Computed values

[DFT (PBEsol)] Y-doped polar orthorhombic HfO2 (Pca2₁) with Y on 6.25% of cation sites and charge-compensating vacancies on 1.56% of O sites, (001) film, +2% biaxial strain, one Hf30Y2O63 SQS (remark: not checked against measurements): direction-averaged clamped-strain static permittivity = 24.8, out-of-plane static relative permittivity of the film, strain-clamped = 25.1, direction-averaged optical permittivity = 5.05, κ along the long axis a (static, fixed strain) = 21.4, static dielectric constant along b at fixed strain = 28.0, static dielectric constant parallel to the polarization axis c at constant strain = 25.1
[DFT-LDA] rutile-phase TiO2 containing 2 Y in place of Ti and 1 vacant O site per 8 formula units, lowest-energy config. found, (101) film strained to match RuO2, s.g. P1, ideal rutile axes, monodomain, 0 K, const. strain (remark: the same calculation in r2SCAN+rVV10 missed its lab check; the rutile cell is partly reconstructed; the cell is polar, so this may be a frozen ferroelectric's response; undoped rutile TiO2 comes out much too soft): average static permittivity ⟨ε_s⟩ = 37.6, total (electronic + ionic) out-of-plane dielectric constant = 44.0, a-axis static dielectric constant = 31.9, total (electronic + ionic) dielectric constant along b = 29.1, c-axis static κ = 51.8